At the rev-vdW-DF2//r²SCAN+rVV10 level, the etch step (*Si)2SiBr2 → the surface without it + SiBr2(g) (SiBr2 leaving; once the site has reacted with 1 Br2) on Si(100)-(2×1) surface with every surface dimer terminated by one Br per atom (1.18 nm² surface cell) (remark: r2SCAN+rVV10 missed its lab check on barriers; includes the strain of a crowded layer; one ligand starts as a bridge to another atom; other bonds change too) shows a forward activation energy of 0.96 eV, an activation energy of the reverse reaction, measured from the adsorbed products of 0.92 eV and an overall energy barrier, desorption included (largest energy rise from any state to any later state) of 0.96 eV.
According to HSE06-D3(BJ)//r²SCAN+rVV10 with a CCSD(T) cluster correction, the etch step (*O)3SiCl + HF(g) → (*O)2SiClF + *OH (HF breaking the Si-O back bond) on α-cristobalite SiO2(101) with a surface Cl concentration of 4.9 × 10¹⁴ atoms/cm² (1.63 nm² surface cell) (remark: r2SCAN+rVV10 missed its lab check on barriers) has an activation energy from the adsorbed state of 1.42 eV, a transition state energy ETS referenced to the free reactants of 1.24 eV, a reverse barrier of 0.58 eV and an effective activation energy Ea,eff (greatest rise from any state to any later state) of 1.42 eV.
According to r²SCAN+rVV10, the etch step (*Ge)(*GeH)2GeH + N2O(g) → (*GeH)2GeH-O-*Ge + N2(g) (N2O inserting O into the Ge-Ge back bond) on Ge(110), with one H on each top Ge atom (1.36 nm² cell) (remark: this method missed its lab check on barriers) has an activation energy from the adsorbed state of 2.30 eV, a transition state energy ETS referenced to the free reactants of 2.16 eV, an activation energy of the reverse reaction starting from the adsorbed products of 4.63 eV and an overall activation energy (maximum energy rise from any state to any later state, desorption included) of 2.30 eV.
According to RPBE//r²SCAN+rVV10, the etch step (*N)2GeF2 + HF(g) + H2O(g) → (*N)GeF3···*NH + H2O(g) (HF adding across the Ge-N back bond, with H2O as the proton's relay; once the site has reacted with 1 HF; Ge in place of the reacting Si atom; the site also has a dative bond to *NH2) on β-Si3N4(0001) (NH2: 6.0 nm⁻², NH: 6.0 nm⁻²) (1.50 nm² surface cell) (remark: r2SCAN+rVV10 missed its lab check on barriers; a higher saddle may lie on the way) has an activation energy from the adsorbed state of 1.21 eV.
At the HSE06-D3(BJ)//r²SCAN+rVV10 level, the reaction O-H* + V(NMe2)4 → O-V(NMe2)3* + HNMe2 (first ligand exchange) on hydroxylated m-HfO2(-111) (2.3 terminal OH nm⁻², 2.3 bridging OH nm⁻²) (1.31 nm² surface cell) (remark: r2SCAN+rVV10 missed its lab check on barriers; a lower path may exist) shows an activation energy from the adsorbed state of 0.33 eV, a relative energy of the transition state (zero = separated reactants) of -1.22 eV and a reverse reaction barrier relative to the adsorbed product state of 1.02 eV.
According to ωB97M-V//r²SCAN+rVV10, the ligand transfer F* + Al(CH3)3 → CH3* + AlF(CH3)2, which hands CH3 to a top Al atom (originally bonded to 3 O and 3 F; already with 1 CH3 in place of as many F) on fluorinated α-Al2O3(0001), with 15.3 F per nm² (1.37 nm² cell) (remark: r2SCAN+rVV10 missed its lab check on barriers; a surface atom is also pulled from its site; other bonds change too) has an activation energy from the adsorbed state of 2.03 eV, an apparent activation barrier relative to the separated reactants of 1.55 eV and an activation energy of the reverse reaction, measured from the adsorbed products of 1.31 eV.
At the rev-vdW-DF2 on r²SCAN+rVV10 geometries level, the reaction Al-O + H2 → Al-H + H-O of one molecule with one Al-O bond in amorphous Zr2Al2O7 (at one 1.73 Å bond picked as typical, with the attacked Al bonded to 4 O, and the leaving O to 2 Al and 1 Zr at angles of 117° and 130° to the bond) (remark: barely checked against measurements; a learned potential made the glass; other bonds change too; probably about 0.2 eV too low, to judge by coupled cluster on molecules; the search is unsure in glasses with a metal; includes the molecule's move from another atom, where it may react more easily; the attacked bond doesn't fully break) shows an activation energy relative to the molecule's lowest-energy state next to the bond of 0.96 eV.
At the r²SCAN+rVV10 level, the reaction OH* + N2H4 → NHNH2* + H2O (surface group's replacement) on hydroxylated bixbyite In2O3(111) with 3.4×10¹⁴ cm⁻² bridging OH groups (1.78 nm² surface cell) (remark: not checked against measurements; the barrier may be largely the molecule's release from another site) shows an activation energy from the adsorbed state of 0.88 eV, a relative energy of the transition state (zero = separated reactants) of -0.57 eV, a reverse reaction barrier relative to the adsorbed product state of 0.46 eV and an overall activation energy, largest rise from any state to a later one, with desorption included of 1.13 eV.
At the RPBE//r²SCAN+rVV10 level, the reaction N2H4 → NHNH2* + H* (dissociative adsorption) on bare AlN(10-10) facet (0.93 nm² surface cell) (remark: r2SCAN+rVV10 missed its lab check on barriers) shows an activation energy from the adsorbed state of 0.06 eV, a relative energy of the transition state (zero = separated reactants) of -1.70 eV and a reverse barrier of 0.70 eV.
According to r²SCAN+rVV10, the ligand transfer O* + POCl3 → O-POCl2* + Cl*, which hands Cl to a top Zn atom (originally bonded to 3 O) on clean w-ZnO(10-10) (1.34 nm² surface cell) (remark: not checked against measurements) has an activation energy from the adsorbed state of 0.21 eV, an apparent activation barrier relative to the separated reactants of -0.89 eV and a reverse barrier of 2.60 eV.
According to HSE06-D3(BJ)//r²SCAN+rVV10, the ligand transfer F* + Zn(CH3)2 → CH3* + ZnF(CH3), which hands CH3 to a top Hf atom (originally bonded to 6 F) on amorphous HfF4 (1.39 nm² surface cell) (remark: r2SCAN+rVV10 missed its lab check on barriers; one site of one small amorphous model) has an activation energy from the initial state of 0.10 eV, an apparent activation barrier relative to the separated reactants of -0.45 eV, a reverse barrier (from the adsorbed state) of 0.18 eV and an overall energy barrier, desorption included (largest energy rise from any state to any later state) of 1.75 eV.